First-principles data

Within PBEsol, In_{Ge} (5-fold site) in Ir2ThGe2 in #67 (1 out of 12) is found to have a substitution energy of 1.7 eV.
Bi_{Cd} in chalcopyrite SnCdAs2 (1 out of 8) was studied in r2SCAN, where its substitution energy equals 1.9 eV.
Within r2SCAN+rVV10, the (001) surface of TaCo2B4 in Immm (6.2 Å film) is found to have a density of states within about 0.2 eV of the Fermi level of 0.642 states/eV per atom.
MnNaRb2O4 (010) in #11 (8.9 Å thick) was studied in CHGNet 0.3.0 (machine-learned potential), where its surface energy equals 0.3 J/m².
ordered Ge0.8Sn0.1Si0.1 in #8 was studied in PBEsol, where its formation energy equals 0.0 eV per atom.
Bi_{Sb} in NbSiSb in #129 (1 out of 8) was studied in HSE12, where its density of states within about 0.4 eV of the Fermi level equals 0.147 states/eV per atom.
SnCo5Fe3Ta3 in #8 was studied in r2SCAN, where its net magnetic moment equals 1.0 μB per atom.
AlInTe3 (010) in #14 (8.1 Å thick) was studied in r2SCAN, where its electron affinity equals 4.2 eV.